DFT results

Formula  Symmetry  Method  Result  experimental value
triclinic Zr7Ca2O16  P-1  r2SCAN meta-GGA  density 5.27 g/cm³; cohesive energy 7.24 eV/atom  -
CrMoSe2S2  P-6m2  r2SCAN+rVV10  density 5.38 g/cm³; energy above competing phases 92 meV/atom; cohesive energy 4.29 eV/atom  -
Zr2TiPd  Cmcm  r2SCAN meta-GGA  density 7.08 g/cm³; energy above competing phases 110 meV/atom; cohesive energy 5.30 eV/atom; states at Fermi level 0.86 per eV per atom  -
tetragonal Nb2Ba2O5  P4/mmm  r2SCAN meta-GGA  density 6.58 g/cm³; energy above competing phases 159 meV/atom; cohesive energy 6.21 eV/atom; states at Fermi level 0.31 per eV per atom  -
trigonal Mg5Ca2Li5C6P6  P3m1  r2SCAN meta-GGA  density 2.06 g/cm³; cohesive energy 4.31 eV/atom; states at Fermi level 0.093 per eV per atom  -
rhombohedral VAl2S4  R-3m  r2SCAN+rVV10  density 2.77 g/cm³; energy above competing phases 16 meV/atom  -
tetragonal Ca4N2F  P4/mmm  r2SCAN meta-GGA  density 2.81 g/cm³; energy above competing phases 191 meV/atom; cohesive energy 4.17 eV/atom; states at Fermi level 0.10 per eV per atom  -
orthorhombic FeCaB4  Pbam  r2SCAN meta-GGA  density 4.09 g/cm³; energy above competing phases 48 meV/atom; cohesive energy 5.60 eV/atom; states at Fermi level 0.02 per eV per atom  -
tetragonal Nb2Hf2Te  P4/nmm  r2SCAN+rVV10  density 10.21 g/cm³; energy above competing phases 72 meV/atom; cohesive energy 6.17 eV/atom; states at Fermi level 0.74 per eV per atom  -
hexagonal TaP  P-6m2  r2SCAN meta-GGA  density 11.16 g/cm³; energy above competing phases 5 meV/atom; cohesive energy 6.66 eV/atom; states at Fermi level 0.14 per eV per atom  TaP (I41md): density 11.1 g/cm³ (given as specific gravity)
trigonal Nb3SnK2O9  P3m1  DFT (PBEsol)  density 5.32 g/cm³; states at Fermi level 0.17 per eV per atom  -
cubic Zn3Pt  Pm-3m  r2SCAN meta-GGA  density 11.63 g/cm³; energy above competing phases 46 meV/atom; cohesive energy 2.92 eV/atom; states at Fermi level 0.26 per eV per atom  -